First-principles data

Sr8PtIn2 in C2/m by r2SCAN meta-GGA → rigidity modulus 10.9 GPa, Young's modulus (Y) 27.9 GPa, ν 0.28, crystallographic density D_x 4.40 g cm⁻³, bulk modulus (K) 21.0 GPa, universal anisotropy index A^U 0.93
SiSe2O6 in P2_1/c, #14 by r2SCAN meta-GGA → rigidity modulus 36.5 GPa, Young's modulus (Y) 89.9 GPa, ν 0.23, crystallographic density D_x 3.96 g cm⁻³, bulk modulus (K) 50.5 GPa, universal anisotropy index A^U 3.5
MnBiSrSbO6 in Pc, #7 by r2SCAN+U → rigidity modulus 54.5 GPa, Young's modulus (Y) 141 GPa, ν 0.29, crystallographic density D_x 7.08 g cm⁻³, bulk modulus (K) 114 GPa, universal anisotropy index A^U 0.28
Mo-Ru-Pd compound Mo2RuPd in I4/mmm, #139 by r2SCAN meta-GGA → rigidity modulus 138 GPa, Young's modulus (Y) 355 GPa, ν 0.29, crystallographic density D_x 11.3 g cm⁻³, bulk modulus (K) 278 GPa, universal anisotropy index A^U 1.2